First-principles data

Compound, Case, Theory, Remark, "Energy difference from the polar Pca2_1 phase, E − E(Pca2_1) [meV per formula unit]"
tetragonal (P42/nmc) ZrO2 with Pr on 12.5% of the cation sites and compensating vacancies on 3.12% of the O sites, "stress-free, one quasi-random Zr28Pr4O62 cell", r2SCAN, the same calculation in r2SCAN+rVV10 missed its lab check; the polar phase is strongly distorted, -22.9
"(Y, W) co-doped monoclinic ZrO2 (P21/c) with 12.5% Y and 6.25% W on the cation sites", "no applied stress, one SQS realization with cell contents Zr26Y4W2O64", LDA, not checked against measurements, -36.1
"monoclinic ZrO2 of space group P21/c doped with La (6.25% of cation sites) and Sc (6.25% of cation sites), compensated by vacancies on 3.12% of O sites", "no applied stress, one SQS realization with cell contents Zr28La2Sc2O62", r2SCAN, not checked against measurements; a more distorted form of the stress-free polar phase is lower, -30.8
"calcium-doped Hf0.25Zr0.75O2, antipolar orthorhombic phase (Pbca), 6.25% of cation sites doped, 3.12% of oxygen sites vacant as compensation", "no applied stress, one SQS realization with cell contents Zr23Hf7Ca2O62", LDA, not checked against measurements, -15.0
HfO2 in the orthorhombic Pbcn structure with 3.12% Ba and 6.25% Ta substitution on the cation sublattice, "no applied stress, one SQS realization with cell contents Hf29Ta2BaO64", PBEsol, not checked against measurements, 41.4
monoclinic (P21/c) ZrO2 with Sr on 3.12% of the cation sites and Nb on 6.25% of the cation sites, "stress-free, one quasi-random Zr29Nb2SrO64 cell", LDA, not checked against measurements, -33.9
Hf0.5Zr0.5O2 in the centrosymmetric orthorhombic Pbcn structure with lanthanum substituting for 6.25% of the cations and chlorine for 3.12% of the anions, "no applied stress, one SQS realization with cell contents Hf15Zr15La2O62Cl2", PBEsol, not checked against measurements, 38.7